* Sn3PS4F3 in R3, neutral Sn on the S site (SnS) (site 2 of 2), 33 atoms per supercell, pure elements as reference: PBEsol E_f 1.81 eV
* Mg2Al2Se3Te2 in P-3m1, neutral Xe at an interstitial site (Xe_i), 63 atoms per supercell, pure elements as reference: optB88-vdW (remark: doubtful: it includes the strain energy of another functional's geometry) E_f 3.72 eV
* Ti3Fe4Ga in P4/mmm, neutral Fe vacancy (14-fold site), 32-atom cell, from the pure elements: MACE-MPA-0 (machine-learned potential) (remark: doubtful: a label or description may not fit the structure that was computed) E_f 1.92 eV
* V5GaB2 in I4/mcm, neutral V vacancy (14-fold site), 32-atom cell, from the pure elements: PET-OMAD-S (machine-learned potential) E_f 3.30 eV
* TiWSi in Pnma, neutral vacancy on the Ti sublattice (VTi), 24 atoms per supercell, pure elements as reference: PET-OMAD-S (machine-learned potential) E_f 4.05 eV
* RuIrO4 in Cmmm, neutral C at an interstitial site (C_i), 24 atoms per supercell, pure elements as reference: OFR2 (remark: doubtful: it includes the strain energy of another functional's geometry) E_f 3.76 eV
* Ge2Si3 in Imma, neutral Si interstitial, 50-atom cell, Ge-rich: PBEsol (remark: doubtful) E_f 3.30 eV
* Cr2ZnC in P63/mmc, neutral vacancy on the C sublattice (VC), 32 atoms per supercell, pure elements as reference: r2SCAN (remark: doubtful) E_f 0.08 eV
* SnSi6 in Cm, neutral Si-on-Sn antisite (site 1 of 2), 42-atom cell, Sn-rich: vdW-DF2 (remark: doubtful: it includes the strain energy of another functional's geometry) E_f -1.56 eV
* TeSe2 in C2, neutral vacancy on the Te sublattice (VTe), 24-atom simulation cell, Te-rich chemical potentials: HSE06+D3(BJ) (remark: doubtful: it includes the strain energy of another functional's geometry) E_f 2.12 eV
* SrAu2Al2 in P4/nmm, neutral vacancy on the Sr sublattice (VSr), 40 atoms per supercell, pure elements as reference: OFR2 (remark: doubtful: it includes the strain energy of another functional's geometry) E_f 3.46 eV
* Ta3Pt in Pm-3n, neutral O interstitial, 32-atom cell, Ta-rich: SevenNet-l3i5 (machine-learned potential) E_f -1.07 eV
* Sn3Ge13 in Cm, neutral Sn vacancy (site 2 of 3), 32-atom cell, Sn-rich: r2SCAN E_f 1.81 eV
* Sr2SnGe2 in P4/mbm, neutral Sn on the Ge site (SnGe), 30 atoms per supercell, pure elements as reference: PBEsol (remark: doubtful: the cell's symmetry or starting geometry may have kept it from a lower structure) E_f 0.09 eV
* Ti2SbS in R3m, neutral Sb self-interstitial (Sb_i), 52 atoms per supercell, pure elements as reference: r2SCAN+D3(BJ)-ATM E_f 5.84 eV
* CaMgY2 in P4mm, neutral vacancy on the Y sublattice (VY) (next to 4 Ca and 8 Y), 32 atoms per supercell, pure elements as reference: r2SCAN+SOC (remark: doubtful: it includes the strain energy of another functional's geometry) E_f 1.90 eV
* TiV2Si6 in C222, neutral vacancy on the vanadium sublattice (v_V), 36 atoms per supercell, pure elements as reference: MS-PBEl (remark: doubtful: it includes the strain energy of another functional's geometry) E_f 3.67 eV
* Ta2W3Mo3 in Pmm2, neutral W-on-Ta antisite (next to 4 Mo, 4 Ta and 6 W), 32-atom cell, from the pure elements: r2SCAN+D3(BJ)-ATM (remark: doubtful: it includes the strain energy of another functional's geometry) E_f 0.31 eV
* Al5PAs2Sb2 in R3m, neutral Sb on the As site (SbAs) (site 1 of 2), 70 atoms per supercell, pure elements as reference: LDA (remark: doubtful: it includes the strain energy of another functional's geometry) E_f 0.45 eV
* SrLaAuSTe2 in Cmcm, neutral La-on-Au antisite, 36-atom cell, from the pure elements: PBEsol E_f 0.02 eV
* MgCdZn4O6 in P3, neutral Zn vacancy (site 2 of 2), 36-atom cell, from the pure elements: MACE-MPA-0 (machine-learned potential) E_f 4.55 eV
* RhPd2In4 in I4/mmm, neutral vacancy on the In sublattice (VIn), 28 atoms per supercell, pure elements as reference: PET-OMat-S (machine-learned potential) E_f 0.96 eV
* Zr4IrGa in P4/mcc, neutral Ir on the Ga site (IrGa), 24 atoms per supercell, pure elements as reference: r2SCAN E_f -0.48 eV
* KTl2TaSe4 in I-42m, neutral Tl on the K site (TlK), 32 atoms per supercell, pure elements as reference: r2SCAN E_f 1.68 eV